| Formula | System | Theory | Remark | Site-projected s spin magnetisation (PAW sphere) [electrons] | l = 1 projected spin population in the atom's PAW augmentation sphere [electrons] | d component of the site-projected spin magnetisation (PAW sphere) [electrons] |
|---|---|---|---|---|---|---|
| low-density amorphous structure of InGaZnO4 at 4.75 grams per cubic centimetre | In atom (neighbours O at 2.00, 2.07, 2.08, 2.21 and 2.22 Å; nearest metal Ga at 2.96 Å; 4.88 Å from the defect) at an O vacancy (charge +1; the missing O was bonded to 2 In and 1 Ga; nearest metals Ga at 1.9 Å, In at 2.0 Å, In at 2.5 Å, Ga at 3.3 Å and In at 3.7 Å) | r2SCAN | a learned potential made the glass; this form is never the stable one in HSE06 | 0.002 | 0.002 | 0.001 |